DFT results

Ag3Ga (Imm2, No. 44) by r²SCAN -> ratio of absorption cross-section to particle volume for a small sphere suspended in water at wavelengths of 400 to 700 nm 15 μm²/μm³, ratio of absorption cross-section to particle volume for a small sphere suspended in water at wavelengths of 700 to 1350 nm 2.7 μm²/μm³
Y5CS4 (I4/mmm, No. 139) by r²SCAN -> ratio of absorption cross-section to particle volume for a small sphere suspended in water at wavelengths of 400 to 700 nm 29 μm²/μm³, ratio of absorption cross-section to particle volume for a small sphere suspended in water at wavelengths of 700 to 1350 nm 18 μm²/μm³
IrAu5Zn6 (C2/m, No. 12) by r²SCAN -> ratio of absorption cross-section to particle volume for a small sphere suspended in water at wavelengths of 400 to 700 nm 19 μm²/μm³, ratio of absorption cross-section to particle volume for a small sphere suspended in water at wavelengths of 700 to 1350 nm 2.8 μm²/μm³
CaV2B6 (Immm, No. 71) by r²SCAN -> ratio of absorption cross-section to particle volume for a small sphere suspended in water at wavelengths of 400 to 700 nm 17 μm²/μm³, ratio of absorption cross-section to particle volume for a small sphere suspended in water at wavelengths of 700 to 1350 nm 6.0 μm²/μm³
Mo2Rh5Pt (Amm2, No. 38) by r²SCAN -> ratio of absorption cross-section to particle volume for a small sphere suspended in water at wavelengths of 400 to 700 nm 5.4 μm²/μm³, ratio of absorption cross-section to particle volume for a small sphere suspended in water at wavelengths of 700 to 1350 nm 2.5 μm²/μm³
Zr4GaSi (P4/mcc, No. 124) by r²SCAN -> ratio of absorption cross-section to particle volume for a small sphere suspended in water at wavelengths of 400 to 700 nm 16 μm²/μm³, ratio of absorption cross-section to particle volume for a small sphere suspended in water at wavelengths of 700 to 1350 nm 5.8 μm²/μm³
Mg2Ag3In (C2/c, No. 15) by r²SCAN -> ratio of absorption cross-section to particle volume for a small sphere suspended in water at wavelengths of 400 to 700 nm 11 μm²/μm³, ratio of absorption cross-section to particle volume for a small sphere suspended in water at wavelengths of 700 to 1350 nm 2.7 μm²/μm³
Ca3Ni6IrB2 (R-3m, No. 166) by r²SCAN -> ratio of absorption cross-section to particle volume for a small sphere suspended in water at wavelengths of 400 to 700 nm 20 μm²/μm³, ratio of absorption cross-section to particle volume for a small sphere suspended in water at wavelengths of 700 to 1350 nm 4.9 μm²/μm³
PtCuIn4 (P4/mmm) by r²SCAN -> ratio of absorption cross-section to particle volume for a small sphere suspended in water at wavelengths of 400 to 700 nm 14 μm²/μm³, ratio of absorption cross-section to particle volume for a small sphere suspended in water at wavelengths of 700 to 1350 nm 3.3 μm²/μm³
Zr4C3As (P6_3/mmc, No. 194) by r²SCAN -> ratio of absorption cross-section to particle volume for a small sphere suspended in water at wavelengths of 400 to 700 nm 14 μm²/μm³, ratio of absorption cross-section to particle volume for a small sphere suspended in water at wavelengths of 700 to 1350 nm 6.6 μm²/μm³
MgNiCu (Imma, No. 74) by r²SCAN -> ratio of absorption cross-section to particle volume for a small sphere suspended in water at wavelengths of 400 to 700 nm 19 μm²/μm³, ratio of absorption cross-section to particle volume for a small sphere suspended in water at wavelengths of 700 to 1350 nm 4.4 μm²/μm³
La3Mg2Al7 (R-3m, No. 166) by r²SCAN -> ratio of absorption cross-section to particle volume for a small sphere suspended in water at wavelengths of 400 to 700 nm 12 μm²/μm³, ratio of absorption cross-section to particle volume for a small sphere suspended in water at wavelengths of 700 to 1350 nm 3.8 μm²/μm³